| crystal | space group | case | theory | γ<sub>surf</sub> [J/m2] |
|---|---|---|---|---|
| VW<sub>2</sub> | I4/mmm | (001) face, 18.5-Å-thick slab | LDA | 4.88 |